Computed values

| Crystal | System | Theory | Remark | one-third of the trace of the ¹⁷O hyperfine tensor [MHz] | ¹⁷O hyperfine principal value (smallest in magnitude) [MHz] | ¹⁷O hyperfine tensor eigenvalue of second-largest magnitude [MHz] | Largest-magnitude ¹⁷O A-tensor principal component [MHz] |
|---|---|---|---|---|---|---|---|
| amorphous InGaZnO₄ (a-InGaZnO₄) | O atom (neighbours Ga at 1.84 Å (which has 4 O), Ga at 1.87 Å (3 O), Zn at 1.94 Å (5 O); 3.18 Å from the defect) at an O vacancy holding one H (charge 0; as H on metal; the missing O was bonded to 1 Ga and 3 Zn; nearest metals Zn at 1.7 Å, Zn at 1.9 Å, Ga at 2.1 Å, Zn at 2.2 Å and In at 3.4 Å) | LAK on r²SCAN geometries | not checked against measurements; a learned potential made the glass; it may ionize in a larger cell; this form is never the stable one in HSE06 | -41.7 | -29.7 | -29.7 | -65.6 |